DFT results

Formula; Symmetry; Functional; Largest atomic moment [μB]; Magnetisation [T]; Size of the spin polarisation at Fermi level [%]; Lead of parallel spins over the best other order [meV per magnetic atom]
uranium tantalum carbide (U2TaC3); P-6m2; DFT-r2SCAN; 1.30; 0.23; 29; -13